Crystal	Space group	System	Theory	Volume [Å³ per atom]
Ruddlesden-Popper strontium orthostannate	I4/mmm, No. 139	-2% (001) biaxial strain	CHGNet 0.3.0 (machine-learned potential)	15.0